Formula	Symmetry	Functional	Formation energy [eV/atom]
CuAu-ordered GaAs0.5Sb0.5	P-4m2, tetragonal	DFT-r2SCAN	-0.3